First-principles data

Compound	System	Functional	Remark	Energy required for desorption of the etch product [eV]
non-crystalline ZrF4	reaction Zr* + 4 F* → Zr vacancy + ZrF4(g) at a top Zr atom (originally bonded to 6 F), periodic surface cell, 1.39 nm² in area	rev-vdW-DF2//r2SCAN+rVV10	not checked against measurements; one site of one small amorphous model	2.39